First-principles data

IrAsSe in Pmn2_1, #31 was studied in r²SCAN+rVV10, where its G equals 96 GPa and its Young's modulus equals 241 GPa.
a (11-21)-oriented Ni6Ge2Si surface in P-62m, #189 (ISPIN = 1) was studied in r2SCAN, where its surface formation energy equals 1.7 J/m^2.
Within r2SCAN, Mo4Zr3Hf3N6S8Br6 in P3, #143 is found to have a magnetic moment of 0.0 μ_B/atom.
a (100)-oriented TaAuCu2Te4 surface in P-42m, #111 was studied in r²SCAN+rVV10, where its surface formation energy equals 0.5 J/m^2.
a (114)-oriented FeReW2B3 surface in Cmcm, #63 was studied in r2SCAN, where its WF equals 4.8 eV.
Ge on Ga's site in Mg8Ga11Sn8As27 in I-4 was studied in a hydrogen-like model (on r²SCAN's band mass) (remark: a hydrogen-like estimate), where its depth of the donor charge transition level from the CBM equals 0.01 eV and its deepest defect level measured from the nearest band edge equals 0.01 eV.
Sc2Ba2O5 in P4/mmm, #123 was studied in r2SCAN, where its ΔEf equals -3.4 eV atom⁻¹.
a (110)-oriented RuAg24Sb7O32 surface in C2, #5 was studied in r2SCAN, where its surface formation energy equals 0.7 J/m^2.
Sc2Ge2Te5 in P-3m1, #164 was studied in r²SCAN+rVV10, where its magnetic moment equals 0.0 μ_B/atom.
Within r²SCAN+rVV10, the (001) surface of K2MgHg2S4 in Ibam is found to have a surface formation energy of 0.4 J/m^2.
Ba3PtZrSe2S4 in Cc was studied in r2SCAN, where its crystal density equals 5.32 g/cc, its formation energy with respect to competing phases equals 64 meV/atom and its E_coh equals 5.01 eV atom⁻¹.
Within r²SCAN+U, VPbO4 in I4_1/a, #88 is found to have a V/N of 13 Å³/atom.
Be3B7N7Te3 in P-1, #2 was studied in r2SCAN, where its V/N equals 14 Å³/atom.
A Cl_i center in Al2BeSiO6 in Pnma, #62 was studied in r²SCAN+rVV10, against HSE06's band edges, where its depth of the donor charge transition level from the CBM equals 3.76 eV, its acceptor level above the VBM equals 4.20 eV and its deepest defect level measured from the nearest band edge equals 3.76 eV.
Ba3PbSn4O12 in P4mm was studied in r2SCAN, where its hydrogenic donor binding energy equals 4.4 meV, its donor Bohr radius equals 54.8 Å and its ε_static (point-charge screening) equals 30.5.
V2SnO7 in P2_1, #4 was studied in r2SCAN, where its B0 equals 41 GPa.